DFT results

beta-elemental tin by r²SCAN+rVV10 => area-weighted mean surface energy from the Wulff construction 0.67 J/m², fractional area of the dominant set of symmetry-equivalent faces on the Wulff polyhedron 22 %, flatness of the crystal's equilibrium form 1.09, elongation of the equilibrium crystal shape 1, equilibrium morphology sphericity 0.98, 5 nm particle formation energy 0.211 eV atom⁻¹ [experimental value: mean surface energy 0.69 J/m²]
KBa4C12H8 (space group P3m1) by r²SCAN+rVV10 => area-weighted mean surface energy from the Wulff construction 0.35 J/m², fractional area of the dominant set of symmetry-equivalent faces on the Wulff polyhedron 85 %, flatness of the crystal's equilibrium form 11.20, elongation of the equilibrium crystal shape 1, equilibrium morphology sphericity 0.41
orthorhombic KBaZnAlTe4 (space group I222, No. 23) by r²SCAN+rVV10 => area-weighted mean surface energy from the Wulff construction 0.43 J/m², fractional area of the dominant set of symmetry-equivalent faces on the Wulff polyhedron 45 %, flatness of the crystal's equilibrium form 1.03, elongation of the equilibrium crystal shape 1.15, equilibrium morphology sphericity 0.96, 5 nm particle formation energy -0.997 eV atom⁻¹
Mg2Ti2C (space group P-3m1), face: (0 0 1) by r2SCAN => area-weighted mean surface energy from the Wulff construction 1.36 J/m², fractional area of the dominant set of symmetry-equivalent faces on the Wulff polyhedron 33 %, flatness of the crystal's equilibrium form 1.51, elongation of the equilibrium crystal shape 1, equilibrium morphology sphericity 0.88, 5 nm particle formation energy -0.258 eV atom⁻¹
rhombohedral ZnTa27WSi8N40 (space group R3m, No. 160) by r2SCAN (remark: with most of the surface rearranged) => area-weighted mean surface energy from the Wulff construction 0.40 J/m², fractional area of the dominant set of symmetry-equivalent faces on the Wulff polyhedron 91 %, flatness of the crystal's equilibrium form 17.72, elongation of the equilibrium crystal shape 1, equilibrium morphology sphericity 0.32
Rb2La2Ti3O10 (space group P21/c) by r2SCAN => area-weighted mean surface energy from the Wulff construction 0.33 J/m², fractional area of the dominant set of symmetry-equivalent faces on the Wulff polyhedron 78 %, flatness of the crystal's equilibrium form 6.11, elongation of the equilibrium crystal shape 1.01, equilibrium morphology sphericity 0.55, 5 nm particle formation energy -3.247 eV atom⁻¹
Nb4C5 (space group Pm) by r2SCAN => area-weighted mean surface energy from the Wulff construction 1.42 J/m², flatness of the crystal's equilibrium form 1.03, elongation of the equilibrium crystal shape 1.03, equilibrium morphology sphericity 0.83, 5 nm particle formation energy -0.149 eV atom⁻¹
tetragonal Ta8W (space group I4/mmm, No. 139) by r²SCAN+rVV10 => area-weighted mean surface energy from the Wulff construction 3.02 J/m², fractional area of the dominant set of symmetry-equivalent faces on the Wulff polyhedron 36 %, flatness of the crystal's equilibrium form 1, elongation of the equilibrium crystal shape 1.03, equilibrium morphology sphericity 0.96, 5 nm particle formation energy 0.395 eV atom⁻¹